First-principles data

Task: estimate the r2SCAN ΔSCF on HSE06 geometries result for a Hf atom (bonded to 7 O at 2.02 to 2.71 Å; bonded to the added O; 1.6 Å into the amorphous HfO2 from the interface) at interstitial O (charge 0; 1.8 Å into the amorphous HfO2 from the interface) in a stack of amorphous HfO2 on amorphous SiO2 (remark: atoms' shifts narrowly missed their lab check; one small model of the interface; includes a wider rearrangement of the stack; atoms move off their sites; the frozen core made Hf's shifts 21% too large in test molecules).
Answer: ΔBE (Hf 4f, same atom, with defect minus without) 0.19 eV

Q: What does r2SCAN+rVV10 give for the reaction Na-O + H2 → Na-H + H-O of one molecule with one Na-O bond in Na$_{2}$Si$_{2}$O$_{5}$ glass (one representative site: d(Na–O) = 2.24 Å, attacked Na neighbors 5 O, leaving O neighbors 1 Si + 3 Na, ∠Na–O–X = 86°, 116°, 120° from this bond) (remark: a learned potential made the glass; other bonds change too; includes a lasting rearrangement of the glass)?
A: The zero-point energy correction to the pre-reaction complex energy (relative to the free gas and the empty glass) is 0.09 eV.

Q: What does dielectric-dependent r2SCAN hybrid on r2SCAN geometries give for interstitial Hf at the 30° Shockley partial in Si (Fd$\bar{3}$m, No. 227) (Burgers vector 1/6⟨112⟩, line along ⟨110⟩, glide plane (111), core structure: glide set, with its core atoms paired along the line, one defect per 15.4 Å of line) (remark: the same calculation in r2SCAN missed its lab check)?
A: The defect–dislocation binding energy for q = +1, positive for attraction is 0.59 eV.

Task: estimate the rev-vdW-DF2 result for substitutional Nb on a top-layer site of the ferromagnetic Ni(100) surface.
Answer: Nb z-coordinate relative to the top atoms of the clean slab (positive towards vacuum) 0.18 Å, distance of Nb from the ideal lattice position 0.18 Å, distance from the niobium atom to its nearest nickel neighbor 2.48 Å, Nb Bader charge 1.06 e, change in the slab's total magnetization -4.5 Bohr magnetons and maximal displacement magnitude among host atoms 0.03 Å

Q: What does DD-PBE0 on HSE06 geometries give for Be on Ga's site next to In on Ga's site in wurtzite GaN (P63mc) (charge 0, spin 1/2, about C1 symmetry, nucleus: In with 4 N at 2.10 to 2.12 Å, part of the defect, 3.82 Å from the atom with the most spin) (remark: the sign means little, as η is near 1)?
A: The C$_{Q}$(¹¹⁵In) is -62.0 MHz.

Task: estimate the r2SCAN result for an extra Ni atom in organosilicate glass (SiCOH) with one methyl group to each Si (defect charge 0, energetically preferred site of each cell, arithmetic mean over cells) (remark: not checked against measurements; the glass is a bond-switching model).
Answer: solution energy with bulk nickel as the reference state 2.80 eV and solution energy relative to a free Ni atom -1.79 eV

Task: estimate the r2SCAN ΔSCF on r2SCAN+rVV10 geometries result for a surface Hf atom (bonded to 4 O, and to O of the adsorbate; 0.8 Å below the adsorbate-free surface's top heavy atom) beside intact adsorbed HCOOH on bare monoclinic HfO2(001) (coverage 0.95 per nm²) (remark: its lab check passed, but had no case like this; the surface is metastable, as it has a lower form; at best metastable, as a reacted form is lower; a bond of the surface opens; less sure for a transition metal in a compound).
Answer: ΔE$_{B}$(Hf 4f7/2) relative to the substrate line -0.15 eV, ΔBE_initial(Hf 4f7/2) vs. substrate peak -0.45 eV and core-hole screening contribution to the Hf 4f7/2 BE shift relative to the substrate signal 0.30 eV

Task: estimate the HSE06 on r2SCAN geometries result for an In atom (bonded to 5 O; 3.60 Å from the defect) at interstitial H (charge -1; as a hydroxyl; nearest metals Zn at 2.5 Å, Zn at 2.6 Å, Ga at 2.6 Å, Zn at 2.7 Å and Zn at 3.0 Å) in a-In–Ga–Zn–O with cation ratio In:Ga:Zn = 5:1:6 (remark: such values missed their lab check, which had only other elements; a learned potential made the glass; it may ionize in a larger cell; metals trap two of the electrons, and in HSE06 such forms are almost never as stable as charge +1; includes a lasting rearrangement of the glass).
Answer: quadrupole coupling constant C_Q of ¹¹⁵In 357 MHz

Task: estimate the r2SCAN result for AlN (space group P63mc) doped with 3.0×10²¹ cm⁻³ C (6.25% of the Al sublattice) (periodic neutral doping, host r2SCAN lattice, single mirror plane at the site, without spin-orbit coupling) (remark: not checked against measurements).
Answer: shift of the valence band maximum on doping, referenced to the host atomic cores -0.061 eV, retained spectral weight at the valence band maximum (VBM) 67 %, C character at the top of the valence band 1.1 %, spin splitting at the top of the valence band (E$_{minority}$ − E$_{majority}$) 0.025 eV, shift of the conduction band minimum on doping, referenced to the host atomic cores -0.279 eV and remaining spectral weight at the bottom of the conduction band 64 %

Task: estimate the harmonic transition-state theory on optB88-vdW//rev-vdW-DF2 result for BF$_{3}$* dissociation to BF$_{2}$* + F* at the (100) surface of rhodium (remark: the same calculation in rev-vdW-DF2 missed its lab check on barriers).
Answer: lg(k$_{fwd}$/s⁻¹) at 200 °C 3.8, lg(k$_{fwd}$/s⁻¹) at 300 °C 5.1, lg(k$_{fwd}$/s⁻¹) at 400 °C 6.0, log10(k$_{rev}$/s⁻¹) at 300 °C, per site at unit coverages 10.5 and log10 of the reaction probability per incident gas molecule at 300 °C -7.3

Q: What does rev-vdW-DF2 give for the elementary step (CH₃)₂NNH₂(ad) → CH₃N(CH₂)NH₂(ad) + H(ad) on acac-modified Mo(110) (ligand density 2.3 nm⁻²) (1.75 nm² cell, acac: acetylacetonate) (remark: this method missed its lab check on clean surfaces' barriers; the layer has a lower arrangement that the search missed)?
A: The reaction barrier measured from the adsorbed reactant is 0.48 eV.

Q: What does r2SCAN+rVV10//rev-vdW-DF2 give for CH$_{3}$ adsorbate on Ir(211) predosed with 1.6 hfac per square nanometre (1.82 nm² cell, hfac: hexafluoroacetylacetonate) (remark: the same calculation in rev-vdW-DF2 missed its lab check on clean surfaces)?
A: The chemisorption or physisorption energy (negative if bound) is -2.77 eV.

Q: What does RPBE//rev-vdW-DF2 give for SiH$_{3}$CH$_{3}$* → CH$_{3}$* + SiH$_{3}$* on Ta-precovered, Si-terminated TaSi$_{2}$(10$\bar{1}$2) (17.7 Ta/nm²) (1.53 nm² surface supercell) (remark: it may split as it lands; the layer has a lower arrangement that the search missed; the barrier may be too high, as the path starts above the reactants' lowest state)?
A: The reaction barrier measured from the adsorbed reactant is 0.90 eV.

Task: estimate the RPBE on rescaled r2SCAN geometries result for an additional N atom in a-Mo$_{2}$C (in one simulation cell, at the highest saddle point of the most favorable long-range diffusion path, 1.87, 1.98 and 2.05 Å from neighboring Mo atoms, excluding zero-point energy) (remark: not checked against measurements; a saddle's energy may be too low, if the glass itself settled; a most stable site has a host atom moved to another place, and a lower one may have been missed; for H in metallic glasses such barriers are mostly above the measured ones; a learned potential made the glass).
Answer: diffusion barrier 2.29 eV

Q: What does r2SCAN+rVV10 give for a Pca2_1 Hf$_{0.5}$Zr$_{0.5}$O$_{2}$ (101) slab in vacuum (8 cation layers) (polar along c, Hf and Zr ordered in alternate layers, positive face carrying 1 extra OH⁻ and negative face 1 extra H⁺ per 37 Å²) (remark: not checked against measurements; the bare film is only metastable)?
A: The E$_{ads}$ per charge pair put on the faces of the bare film by taking up H$_{2}$O (negative if favourable) is -3.410 eV.

Q: What does r2SCAN+rVV10 give for the etch step *In + *OH + HF(g) → *In-F + H2O(g) (HF turning OH into H2O; once the site has reacted with 1 HF) on bare (111) surface of cubic bixbyite In$_{2}$O$_{3}$ (1.78 nm² supercell)?
A: The change in perpendicular dipole moment per cell from the starting surface to the end of the step (positive towards the vacuum, any evolved gas removed) is -0.26 e Å.

Task: estimate the r2SCAN result for Nb diffusing by the vacancy mechanism in NiAl (Pm$\bar{3}$m, No. 221) (substitutional on the Ni site, paired with V_Ni) (remark: not checked against measurements; an upper bound; activation energies built on it missed their lab check).
Answer: 3D migration barrier 2.83 eV and peak energy of the highest impurity–vacancy exchange step, measured from the most strongly bound impurity–vacancy pair 1.53 eV

Task: estimate the PBEsol result for the band of the Si-O stretch of O bonded to Hf and Si (mixed with the Hf-O stretch of O bonded to Hf and Si; one mode per cell) at the reacting site before the step O-HfCl3* + glycol → O-HfCl2(OCH2CH2OH)* + HCl (earlier: HfCl4 binds at O-H and loses Cl as HCl) on hydroxylated α-cristobalite SiO$_{2}$(101) (single silanols, 4.9 OH/nm²) (1.6 nm² supercell).
Answer: mean bond distance of the stretching bonds 1.629 Å

Q: What does LAK + Landauer transport give for Cl guest atoms at the symmetric (20$\bar{2}$1)[1$\bar{2}$10] tilt boundary of hcp Ru (substituted for Ru, areal solute concentration 4.18 atoms/nm²) (remark: the same calculation in r2SCAN missed its lab check on pure metals' clean boundaries; the solute changed the boundary's structure; may not be converged)?
A: The increase in resistance-area product over the clean boundary is 0.243 fΩ m², the RA is 0.709 fΩ m², the average reflection probability R is 51.6 % and the Landauer conductance per unit area is 0.7275 ×10¹⁵ S/m².

Q: What does HSE06 on r2SCAN geometries give for an O atom (bonded to 1 Ga and 3 Zn; 3.20 Å from the defect) at an O vacancy (charge +2; the missing O was bonded to 4 Zn; nearest metals Zn at 2.1 Å, Zn at 2.4 Å, Zn at 2.5 Å, Zn at 2.5 Å and Zn at 3.0 Å) in a-Ga-Zn-O (cation ratio Ga:Zn = 1:5) (remark: such values missed their lab check; a learned potential made the glass)?
A: The nuclear quadrupole coupling constant C_Q of ¹⁷O is 3.44 MHz.

Q: What does transition-state theory with Eckart tunneling on PW6B95-D3(BJ)//ωB97X-D3(BJ) give for the ligand swap between (COD)PtH(CH$_{3}$) and AlH$_{3}$ in the gas phase, forming (COD)PtH$_{2}$ + AlH$_{2}$(CH$_{3}$) (cod: 1,5-cyclooctadiene) (remark: not checked against measurements; in ωB97M-V at 300 °C it's limited by collisions, so only an upper bound; one step's saddle wasn't found in DFT; overstated, as the saddle lies below the reactants)?
A: The log10 k at 100 °C (high-pressure limit, k in cm³ molecule⁻¹ s⁻¹) is -9.4, the log10 k at 200 °C (high-pressure limit, k in cm³ molecule⁻¹ s⁻¹) is -9.3, the log10 k at 300 °C (high-pressure limit, k in cm³ molecule⁻¹ s⁻¹) is -9.4 and the log10 k at 400 °C (high-pressure limit, k in cm³ molecule⁻¹ s⁻¹) is -9.6.

Task: estimate the PBEsol result for tetragonal (P42/nmc) Hf$_{0.5}$Zr$_{0.5}$O$_{2}$ doped with 12.5 at.% Ti (cation basis) (in-plane lattice fixed to the polar phase's (001) plane at -2% biaxial strain, most stable orientation of this phase, one Hf$_{14}$Zr$_{14}$Ti$_{4}$O$_{64}$ special quasirandom structure) (remark: not checked against measurements; the tetragonal cell is distorted, and is tetragonal only on average).
Answer: calculated electronic band gap (counting any defect levels) 3.2 eV

Q: What does LAK ΔSCF on r2SCAN geometries give for an In atom (with a share of the trapped electrons; neighbours O at 2.16, 2.20, 2.22 and 2.22 Å; nearest metal In at 2.87 Å; 2.96 Å from the defect) at an O vacancy holding one H (charge -1; as H on metal; the missing O was bonded to 1 In and 2 Ga; nearest metals Ga at 1.8 Å, In at 2.1 Å, Ga at 2.4 Å, In at 3.0 Å and Ga at 3.6 Å) in amorphous In-Ga oxide (In:Ga = 1:2) (remark: not checked against measurements; a learned potential made the glass; it may ionize in a larger cell; metals trap two of the electrons, and in HSE06 such forms are almost never as stable as charge +1; without the cell's charged background, about 0.2 eV higher per unit of positive charge)?
A: The In 3d core-level shift (CLS) from the mean In binding energy in the pristine film is -0.52 eV.

Task: estimate the ωB97M-V//ωB97X-D3(BJ) result for the formation of WF$_{5}$ and GeH$_{3}$F from WF$_{6}$ and GeH$_{3}$ via gas-phase abstraction (remark: this method missed its lab check on activation energies; strong spin-orbit coupling is left out).
Answer: activation enthalpy at 298 K relative to the separated reactants on the doublet surface 13.2 kJ mol⁻¹